Simulation summary

| Compound | Space group | System | Theory | Formation energy [eV] |
|---|---|---|---|---|
| CoNi2Si10Ti2 | R-3m | neutral Si monovacancy (V_Si) (next to 1 Co, 3 Ni and 6 Si), 45 atoms per supercell, pure elements as reference | MACE-MPA-0 (machine-learned potential) | 1.29 |
| ordered Si0.5Ge0.3125Sn0.1875 | P3m1 | neutral Si-on-Ge antisite defect (Si_Ge) (site 5 of 5), 64 atoms per supercell, pure elements as reference | PET-OMat-S (machine-learned potential) | 0.06 |